DFT results

NiRu (R3̄m) by DFT-PBEsol => volumetric mass density 10.97 g/cm³, ⟨d_NN⟩ 2.514 Å, length of lattice vector a 2.606 Å, unit-cell parameter c 24.67 Å, avg. NN distance at the Ru site (12 neighbors) 2.594 Å
WSSe (P-6m2), -1.6% biaxial strain in the (0001) plane by GFN1-xTB (tight binding) => lowest ω_opt(Γ) (< 0 if imaginary) 17.45 1/cm